DFT results

[r2SCAN] SiO2 in P21/c, Ga substituting for Si (Ga_Si) (site 3 of 4), 1-in-16 replacement: ΔE_sub = 6.14 eV